Formula; Space group; System; Method; Remark; Result
RbBa2P5O15; Pc; -; DFT-r2SCAN; -; "bulk modulus divided by modulus of rigidity 2.00; speed of sound (longitudinal) 4.42 km/s; S-wave velocity V_S 2.42 km/s; mean sound speed 2.70 km/s; Debye temperature T_D 324 K; κ_L,min 0.84 W/(m·K)"
Sc4C2SbSe; #187; 121Sb Mössbauer spectrum; DFT-r2SCAN; -; "Sb isomer shift δ (vs. InSb) -0.58 mm/s; eQV_zz(Sb) 15.19 mm/s; V_zz at the Sb nucleus -34.6 ×10²¹ V/m²; Sb quadrupolar asymmetry parameter η_Q 0.00"
Sn2BiLiSe4; #10; -; r2SCAN+rVV10; -; Fermi-level density of states g(E_F) in the presence of SOC 0.05 per eV per atom
C11H19NO6; #4; -; r2SCAN+rVV10; -; "E_above_hull 153 meV/atom; cohesive energy of the solid 4.53 eV per atom; crystallographic density D_x 1.42 g cm⁻³"
Pt4Fe3V; #51; -; DFT-r2SCAN; -; "J_s 0.91 T; DOS spin polarization at E_F -33 %"
Sc6O; Pnma; -; DFT-r2SCAN; -; magnetic moment 0.00 μ_B/atom
Al6Sr4PoO12; #217; -; DFT-r2SCAN; -; "avg. Bader vol. (Sr) 19.9 Å3; avg. Bader vol. (Al) 3.5 Å3; avg. Bader vol. (Po) 80.1 Å3; avg. Bader vol. (O) 19.8 Å3"
Ag(C6H6N4)(PF6); P-1; -; r2SCAN+rVV10; -; "dE_g/dP -93.6 meV/GPa; calculated band gap volume deformation potential 1.77 eV; calculated dE_g^dir/d ln V 1.70 eV; bulk modulus of elasticity 18.9 GPa"
MnMgF5; #14; -; r2SCAN+U; -; Weiss constant θ -41 K
Cr2MnCo; P4mm; -; DFT-r2SCAN; -; "plasma frequency 1.98 eV; r.m.s. Fermi speed 2.22 ×10⁵ m/s; bulk resistivity × electron mean free path 36.6 ×10⁻¹⁶ Ω m²; lowest Drude plasma frequency 1.92 eV; largest principal value of ω_p 2.00 eV; resistivity–mean free path product along the best axis 35.1 ×10⁻¹⁶ Ω m²"
Ge2SiO6; #72; -; r2SCAN shifted to the HSE06 gap; -; "static index of refraction (electronic only) 1.56; high-frequency dielectric constant 2.43; refractive index n (λ = 589 nm) 1.57; birefringence in the long-wavelength limit 0.011; refractive-index anisotropy at 589 nm 0.011; reciprocal dispersive power 63"
OsLaGeSi; #11; -; DFT-r2SCAN; -; "real part of the dielectric function at 633 nm 7.4; absorptive part ε_2 of the complex permittivity for 633 nm light 14"
InZnSr3; #63; -; DFT-r2SCAN; metallic, and in good metals electrons carry most of the heat; "electronic thermal conductivity κ_e at 300 K estimated using the Wiedemann-Franz law 10 W/(m·K); bulk modulus divided by modulus of rigidity 1.46; speed of sound (longitudinal) 3.22 km/s; S-wave velocity V_S 1.93 km/s; mean sound speed 2.13 km/s; Debye temperature T_D 192 K; κ_L,min 0.36 W/(m·K)"
Co2(AsO4)(OH); Pnnm; -; r2SCAN+U; -; "electron effective mass for density of states calculations 0.45 m₀; effective DOS N_c (T = 300 K) 7.5e+18 per cm³; spacing of the two lowest conduction bands in the spin channel of the CBM 0.54 eV; hole mass 2.9 m₀; hole DOS mass m_dh 4.2 m₀; effective density of states in the valence band at 300 K 2.1e+20 per cm³"
PtTa; #123; -; DFT-r2SCAN; -; "width of the hyperbolic frequency range 0.00 eV; average interband dielectric loss factor ε″ over the 800–2500 nm band 24"
CaBiO2F; P21/m; -; DFT-r2SCAN; -; "avg. Bader vol. (Ca) 12.3 Å3; avg. Bader vol. (Bi) 23.3 Å3; avg. Bader vol. (O) 15.4 Å3; avg. Bader vol. (F) 17.8 Å3"